Simulation summary

ZnSnSrSb₂ (Cmc2₁, #36) by r²SCAN (remark: doubtful: it relaxed to a cell whose proportions differ from the given one's by over 8%) → electronic density of states near the Fermi level (within about 0.2 eV) 0.088 states/eV per atom
BiCaSrBr (R3m, #160) by HSE06 → me* 0.19 m₀
SnCu₂Au (P3m1, #156) by LDA → electronic density of states near the Fermi level (within about 0.2 eV) 0.344 states/eV per atom, mean magnitude of the group velocity on the Fermi surface 9.388 10⁵ m/s
La₃Cs₃TeS₅ (Cm, #8) by r²SCAN → volume 34.7 Å³ per atom
Al₃GaBAs₅ (R3m, #160), (0001) in-plane biaxial strain of -1.5% by PET-OMat-S (machine-learned potential) → strain-induced change in total energy 4.861 meV atom⁻¹, mean in-plane stress σ∥ (positive = tensile) -2.427 GPa
BiCa (P6₃/mmc, #194), (0001) in-plane biaxial strain of -1.6% by HSE06 (remark: doubtful) → strain-induced change in total energy 5.145 meV atom⁻¹
AuIn2 (Fm-3m), +1.6% uniaxial strain along [111] by HISS → softest optical mode frequency at q = 0 (negative if unstable) 112.7 cm⁻¹
TaCuAl (Imma) by r²SCAN → electronic density of states near the Fermi level (within about 0.4 eV) 0.536 states/eV per atom
Mo₂WTa (Cmmm, #65) by r²SCAN+D3(BJ)-ATM → enthalpy of formation -0.07 eV atom⁻¹
InScC (R-3m, #166) by SevenNet-0 (machine-learned potential) (remark: doubtful: it relaxed to a cell whose proportions differ from the given one's by over 8%) → volume 17.4 Å³ per atom
TaYN₂ (R-3m, #166) by PBEsol → electronic density of states near the Fermi level (within about 0.2 eV) 0.332 states/eV per atom, mean magnitude of the group velocity on the Fermi surface 6.494 10⁵ m/s, shear modulus (VRH average) 151.0 GPa, isotropic Young's modulus in the Voigt–Reuss–Hill (VRH) scheme 378.9 GPa, C11 440.4 GPa, C12 142.1 GPa
Ga3AlPAs3 (R3m), -1.2% biaxial strain in the (11-20) plane by r²SCAN+rVV10 → strain-induced change in total energy 3.435 meV atom⁻¹, mean in-plane stress σ∥ (positive = tensile) -2.117 GPa
Ni₂PtPdGe₂ (P4mm, #99) by rSCAN → calculated VBM–CBM gap 0.00 eV
InAl3Te4 (P63mc) by PET-MAD-S 1.6+D3(BJ) (machine-learned potential) → enthalpy of formation -0.44 eV atom⁻¹
TaW₂ (Cmmm, #65) by r²SCAN (remark: without LO-TO splitting) → ω_max(Γ) 212 cm⁻¹
Zn₂SnSiBiAs₃ (P1, #1) by SevenNet-l3i5 (machine-learned potential) → softest optical mode frequency at q = 0 (negative if unstable) 44.29 cm⁻¹
ordered Ge₀.₅Si₀.₅O₂ (I4₁md, #109), [110] axis strained uniaxially by -2% by PBEsol → strain-induced change in total energy 2.448 meV atom⁻¹, uniaxial tensile stress (negative in compression) -4.539 GPa
half-Heusler IrNbGe (F-43m, #216), [111] axis strained uniaxially by +1.5% by r²SCAN50 → calculated minimum direct band gap 4.400 eV
indium monosulfide (InS) (Pnnm, #58), (001) in-plane biaxial strain of +1% by r²SCAN → softest optical mode frequency at q = 0 (negative if unstable) 42.65 cm⁻¹, average electronic part of the relative permittivity 7.754, direction-averaged n(0) 2.785
WNbSe₂Te₂ (P3m1, #156) by r²SCAN+rVV10 → crystal density 7.962 g/cc, mean NN distance 2.633 Å, length of lattice vector a 3.493 Å, c-axis lattice parameter 13.62 Å, mean distance between the tungsten site and the 6 closest atoms 2.643 Å
ordered GeSe₀.₅Te₀.₅ (R3m, #160) by rev-vdW-DF2 → length of lattice vector a 3.985 Å, c-axis lattice parameter 23.34 Å, crystal density 5.459 g/cc, mean NN distance 2.717 Å, shortest Te–neighbor distance in the first coordination shell 2.792 Å, longest Te bond length in the first coordination shell 2.792 Å
YAl3N4 (I-42m) by r²SCAN+rVV10 → calculated VBM–CBM gap 2.98 eV
GaMg₃C (Pm-3m, #221) by r²SCAN → calculated VBM–CBM gap 0.00 eV
In5PSb4 (R3m), +1.5% biaxial strain in the (0001) plane by r²SCAN → length of lattice vector a 4.615 Å, c-axis lattice parameter 55.24 Å, crystal density 5.339 g/cc, mean NN distance 2.769 Å, shortest In–neighbor distance in the first coordination shell 2.567 Å, longest In bond length in the first coordination shell 2.847 Å